crystal; space group; system; functional; work function Φ [eV]
monoclinic Fe-Pt-Ga compound FePt3Ga; C2/c; (010) facet, thickness t = 7.2 Å; DFT (r2SCAN); 5.23
rhombohedral indium telluride (In3Te2); R-3m; (11-20) facet, thickness t = 8.6 Å; hybrid DFT (HSE06); 4.25